DFT results

Formula & System & Theory & Remark & Base-10 logarithm of the per-site net rate in s⁻¹ at 150 °C, assuming no competing reactions & Base-10 logarithm of the per-site net rate in s⁻¹ at 250 °C, assuming no competing reactions & Base-10 logarithm of the per-site net rate in s⁻¹ at 350 °C, assuming no competing reactions \\
\hline
bare a-HfO$_2$ & reaction O-[C3H9Si]* + Hf(NMe2)4 → O-Hf(NMe2)3* + [C3H9Si]NMe2 (Hf(NMe2)4 = tetrakis(dimethylamido)hafnium) at a full inhibitor layer of (dimethylamino)trimethylsilane (bound by SiMe3(NMe2) → SiC3H9* + C2H6N*; 0.8 per nm²), 1.19 nm² surface unit cell, gas-phase pressure of 10 Pa & transition-state theory on optB88-vdW//r²SCAN+rVV10 & not checked against measurements; one patch of a glass that a learned potential made; with estimated vibrations & -2.5 & -3.4 & -4.2 \\